First-principles data

| Compound | Symmetry | Theory | Excess enthalpy over a mechanical mixture of I-42m AgCu2AsS4 and I-42m AgCu2AsSe4 [meV per atom] |
|---|---|---|---|
| Ag2Cu4As2Se3S5 | Cm | r2SCAN meta-GGA | 5.852 |
| AgCu2AsSe3S | Cm | r2SCAN meta-GGA | 2.381 |